Simulation summary

Compound, Space group, Theory, Formation enthalpy [eV atom⁻¹]
ordered Hf₂TiSi₁.₅Ge₀.₅, Cm, r²SCAN, -0.68